An O atom (neighbours Ga at 1.93 Å (which has 6 O), Ga at 1.98 Å (5 O), In at 2.24 Å (6 O), In at 2.27 Å (6 O)) in amorphous In-Ga oxide (In:Ga = 3:1) (defect-free, quenched sample 8) was studied in LAK ΔSCF on r2SCAN geometries (remark: not checked against measurements; a learned potential made the glass), where its O 1s chemical shift in binding energy, referenced to the average of all O sites in the defect-free film equals -0.21 eV.
Within PBEsol ΔSCF on HSE06 geometries, an O atom (bonded to 1 O at 1.47 Å and 2 Hf at 2.16 to 2.20 Å; bonded to the added O; 0.1 Å into the amorphous HfO2 from the interface) at interstitial O (charge 0; 0.4 Å into the amorphous In3GaZn2O8 from the interface) in a stack of a-HfO2/a-In3GaZn2O8 stack (remark: atoms' shifts narrowly missed their lab check; one small model of the interface) is found to have an O 1s core-electron binding energy shift (ΔCEBE), zeroed at the interior average of the amorphous HfO2 film without the defect of 2.14 eV, an O 1s binding energy shift due to initial-state effects, relative to the line averaged over the interior of the amorphous HfO2 before the defect is introduced of 2.15 eV and a final-state term in ΔEB(O 1s), taking the interior mean of the defect-free amorphous HfO2 as zero of -0.01 eV.
Within r2SCAN ΔSCF on HSE06 geometries, an O atom (bonded to 1 H at 0.98 Å, 1 Si at 1.70 Å and 1 Hf at 2.19 Å; bonded to the added H; 2.3 Å into the amorphous SiO2 from the SiO2/HfO2 interface nearest the channel's lower face) at interstitial H (charge +1; 2.8 Å into the amorphous SiO2 from the SiO2/HfO2 interface nearest the channel's lower face) in a stack of HfO2/SiO2 bilayer on (001)-oriented Si0.75Ge0.25 epitaxially strained to the Si lattice (remark: atoms' shifts narrowly missed their lab check; one small model of the interface; the alloy is an ordered stand-in) is found to have an O 1s CLS vs. the same atom with the defect absent of 3.07 eV.
Within HSE06 ΔSCF on r2SCAN geometries, an O atom (neighbours Ga at 1.90 Å (which has 4 O), In at 2.15 Å (5 O), In at 2.32 Å (6 O), In at 2.32 Å (6 O); 2.04 Å from the defect) at an O vacancy (charge +2; the missing O was bonded to 2 In and 1 Ga; nearest metals Ga at 1.8 Å, In at 2.0 Å, In at 2.5 Å, In at 3.4 Å and Zn at 3.5 Å) in amorphous In-Ga-Zn oxide (In:Ga:Zn = 3:1:1) (remark: not checked against measurements; a learned potential made the glass; includes a lasting rearrangement of the glass; without the cell's charged background, about 0.2 eV higher per unit of positive charge) is found to have an O 1s chemical shift in binding energy, referenced to the average of all O sites in the defect-free film of 0.72 eV.
Within r2SCAN ΔSCF, an O atom (neighbours Ga at 1.84 Å (which has 4 O), Ga at 1.89 Å (4 O), Ga at 1.96 Å (4 O); 1.68 Å from the defect) at an O vacancy holding two H (charge 0; as two H on metals; the missing O was bonded to 3 Ga; nearest metals Ga at 1.7 Å, Ga at 1.9 Å, Ga at 2.0 Å, Ga at 3.2 Å and Zn at 3.2 Å) in amorphous Ga-Zn oxide (Ga:Zn = 5:1) (remark: not checked against measurements; a learned potential made the glass; includes a lasting rearrangement of the glass) is found to have an O 1s chemical shift in binding energy, referenced to the average of all O sites in the defect-free film of 1.02 eV.
Within LAK ΔSCF on r2SCAN geometries, an O atom (of a hydroxyl; neighbours Ga at 1.92 Å (which has 4 O), Zn at 2.21 Å (3 O), In at 2.23 Å (6 O); H at 1.007 Å; 1.01 Å from the defect) at interstitial H (charge -1; as a hydroxyl; nearest metals Ga at 2.3 Å, Zn at 2.6 Å, In at 2.7 Å, Ga at 2.8 Å and In at 2.8 Å) in amorphous In-Ga-Zn-O (In:Ga:Zn = 3:1:2) (remark: a learned potential made the glass; it may ionize in a larger cell; metals trap two of the electrons, and in HSE06 such forms are almost never as stable as charge +1; without the cell's charged background, about 0.2 eV higher per unit of positive charge) is found to have an O 1s chemical shift in binding energy, referenced to the average of all O sites in the defect-free film of 1.87 eV.
The O atom (of those within 4 Å) whose 1s level changes most at an O vacancy holding one H (charge +1) in a-InZnO (In:Zn = 1:5) was studied in r2SCAN ΔSCF (remark: not checked against measurements; a learned potential made the glass; without the cell's charged background, about 0.2 eV higher per unit of positive charge; some sites include a lasting rearrangement of the glass), where its mean O 1s binding energy of 19 sites minus that of all O atoms in the defect-free film equals 0.08 eV, its O 1s BE shift vs. the defect-free film's O mean (lowest of 19 sites) equals -0.84 eV, its O 1s core-level binding energy shift relative to the O average in the defect-free film (maximum over 19 sites) equals 0.62 eV, its O 1s XPS binding energy shift from the oxygen average of the defect-free film, mean of the 4 sites coordinated to 2 In and 2 Zn equals 0.07 eV, its O 1s XPS binding energy shift from the oxygen average of the defect-free film, mean of the 5 sites coordinated to 1 In and 3 Zn equals 0.08 eV and its mean O 1s core-level binding-energy shift over the 5 sites bonded to 4 Zn (relative to the O mean in the defect-free film) equals 0.30 eV.
Within r2SCAN ΔSCF on r2SCAN+rVV10 geometries, an O atom (in C4H13N2OSn; bonded to H and Sn; donating an H bond to O) of the adsorbed product of the step O-Sn(NMe2)3* + H2O → O-Sn(NMe2)2(OH)* + HNMe2 (earlier: Sn(NMe2)4 binds at O-H and loses NMe2 as HNMe2) on non-crystalline InGaZnO4 carrying 6.9 OH per nm² of surface (coverage 0.86 per nm²) (remark: not checked against measurements; one small patch, and a learned potential made the glass; the surface is metastable, as it has a lower form; the product may have lower forms) is found to have an O 1s XPS peak shift in binding energy, referenced to O with 2 bonded H neighbours in H2O vapour of -4.57 eV, an initial-state contribution to the O 1s core-level shift relative to O bonded to 2 H in gas-phase H2O of -1.27 eV and a final-state effect on the O 1s core-electron binding energy shift from O bonded to 2 H in gaseous H2O of -3.30 eV.
Within LAK ΔSCF on r2SCAN geometries, an O atom (of a hydroxyl; neighbours Ga at 1.93 Å (which has 4 O), In at 2.28 Å (7 O); H at 1.003 Å; 1.0 Å from the defect) at interstitial H (charge -1; as a hydroxyl; nearest metals Ga at 2.4 Å, In at 2.6 Å, Ga at 2.7 Å, Ga at 2.8 Å and Ga at 3.1 Å) in a-InGaO (In:Ga = 1:2) (remark: a learned potential made the glass; metals trap two of the electrons, and in HSE06 such forms are almost never as stable as charge +1; includes a lasting rearrangement of the glass; without the cell's charged background, about 0.2 eV higher per unit of positive charge) is found to have an O 1s chemical shift in binding energy, referenced to the average of all O sites in the defect-free film of 0.94 eV.
Within LAK ΔSCF on r2SCAN geometries, an O atom (of a hydroxyl; neighbours Zn at 1.94 Å (which has 4 O), Zn at 2.01 Å (4 O), Zn at 2.10 Å (4 O); H at 0.994 Å; 0.99 Å from the defect) at interstitial H (charge +1; as a hydroxyl; nearest metals Zn at 2.5 Å, Ga at 2.5 Å, Zn at 2.5 Å, Zn at 2.6 Å and Zn at 2.7 Å) in a-GaZnO (Ga:Zn = 1:5) (remark: a learned potential made the glass; without the cell's charged background, about 0.2 eV higher per unit of positive charge) is found to have an O 1s chemical shift in binding energy, referenced to the average of all O sites in the defect-free film of 1.17 eV.
An O atom (bonded to 2 Ga at 1.85 Å and 1 Zn at 1.92 Å; 2.8 Å from the defect's centre; 1.4 Å into the amorphous InGa3Zn2O8 from the interface) at interstitial O (charge -2; 0.8 Å into the amorphous InGa3Zn2O8 from the interface) in a stack of a-Al2O3/a-InGa3Zn2O8 stack was studied in HSE06 ΔSCF (remark: atoms' shifts narrowly missed their lab check; one small model of the interface; includes a wider rearrangement of the stack; atoms move off their sites), where its O 1s core-electron binding energy shift (ΔCEBE), zeroed at the interior average of the amorphous InGa3Zn2O8 film without the defect equals -1.01 eV.
Within HSE06 ΔSCF, an O atom (bonded to 2 Al at 1.93 to 1.98 Å, 1 Zn at 1.98 Å and 1 In at 2.18 Å; 3.0 Å from the defect's centre; 0.5 Å into the amorphous In3GaZn2O8 from the interface) at an In vacancy with added H (charge -2; 2.3 Å into the amorphous In3GaZn2O8 from the interface) in a stack of a-Al2O3/a-In3GaZn2O8 stack (remark: atoms' shifts narrowly missed their lab check; one small model of the interface; includes a wider rearrangement of the stack; atoms move off their sites) is found to have an O 1s core-electron binding energy shift (ΔCEBE), zeroed at the interior average of the amorphous In3GaZn2O8 film without the defect of -0.60 eV.